Simulation summary

Formula, Symmetry, System, Theory, Result
rock salt SiC, -, -, DFT-r2SCAN, "near-Fermi-level density of states (DOS, window half-width ≈ 0.2 eV) 0.130 states/eV per atom"
ordered In0.75Al0.25P0.75As0.25, "Aem2, No. 39", -, DFT-PBEsol, ρ 4.540 g/cm^3; average nearest-neighbor distance 2.450 angstrom; length of lattice vector a 8.249 angstrom; cell length b 8.229 angstrom; unit-cell parameter c 11.62 angstrom
HfSnTe4, -, sheet, DFT-PBE, average nearest-neighbor distance 2.908 angstrom; height difference Δz between the highest and lowest atoms 3.550 angstrom; length of lattice vector a 3.979 angstrom; cell length b 7.244 angstrom; average distance from the Te site to its 3 nearest neighbors 2.948 angstrom
ordered W0.5Mo0.5N, "Imm2, No. 44", "ε_[100] = -0.5%, uniaxial", DFT-r2SCAN, average volume per atom 10.1 A^3/atom
ZrPtSi2, Pmn21, +2.4% biaxial strain in the (010) plane, DFT-r2SCAN, "near-Fermi-level density of states (DOS, window half-width ≈ 0.2 eV) 0.309 states/eV per atom"
LuNi2B2C, I4/mmm, at 4 GPa, MACE-MPA-0 (machine-learned potential), average volume per atom 10.3 A^3/atom
dolomite-type SrB2SnO6, R-3, -, HSE06@PBE, calculated VBM–CBM gap 5.36 eV
S2 Zr1, -, "ultrathin sheet, same cell size and shape as TaS2", DFT-PBEsol, "near-Fermi-level density of states (DOS, window half-width ≈ 0.2 eV) 0.202 states/eV per atom"
B4 Co3 Mg3 O12, "R3, No. 146", -, PBE+U, length of lattice vector a 8.231 angstrom; unit-cell parameter c 12.37 angstrom
Al2 Cu1 In1 O4, "P-6m2, No. 187", same cell size and shape as InCuGa2O4, DFT (LDA), min. optical phonon freq. at Γ (imag. as negative) 62.28 cm⁻¹
Sc3HfCu8, R3m, -, PET-OMat-S (machine-learned potential), min. optical phonon freq. at Γ (imag. as negative) 50.17 cm⁻¹
beta1-Cu3Al, "Fm-3m, No. 225", -, DFT-PBE, average volume per atom 12.5 A^3/atom
S3 Sn1 Sr1, "Pnma, No. 62", -, DFT-PBE, calculated VBM–CBM gap 0.83 eV
B3 C1 Ti4, "Pm, No. 6", under biaxial strain of +0.8% in the (001) plane, DFT-PBE, "near-Fermi-level density of states (DOS, window half-width ≈ 0.2 eV) 0.478 states/eV per atom; ΔE vs. the undeformed cell 1.957 meV/atom; average in-plane normal stress (+ tensile, − compressive) 3.863 GPa"
SnSi4Ge5, I-4m2, -2.4% biaxial strain in the (001) plane, DFT-PBE, min. optical phonon freq. at Γ (imag. as negative) 49.27 cm⁻¹
inverse spinel MgGa2O4, "Imma, No. 74", -, mBJ, calculated VBM–CBM gap 4.94 eV